Simulation summary

We ran DFT-r2SCAN on the (001) face of CuPt₂S₄ (P2/m) and found that its surface formation energy is 0.71 J m⁻².